| Compound | Symmetry | Method | Result |
|---|---|---|---|
| (11-20)-oriented tricalcium divanadate surface | R-3c, No. 167 | r²SCAN | specific surface energy 0.86 J/m² |
| AgPH2S | P21/c, No. 14 | r²SCAN | magnetic moment per atom 0.00 Bohr magnetons per atom |